DFT results

We ran r2SCAN on a Ga atom (bonded to 4 O; 3.81 Å from the defect) at interstitial H (charge -1; as a hydroxyl; nearest metals Ga at 2.5 Å, Zn at 2.6 Å, Zn at 2.7 Å, In at 2.7 Å and Zn at 2.8 Å) in melt-quenched amorphous InGaZnO4 (quench rate 270 K/ps) (remark: such values missed their lab check; a learned potential made the glass; it may ionize in a larger cell; metals trap two of the electrons, and in HSE06 such forms are almost never as stable as charge +1; includes a lasting rearrangement of the glass) and found that its ⁷¹Ga quadrupolar coupling constant C_Q is 22.1 MHz and its EFG asymmetry parameter η is 0.24.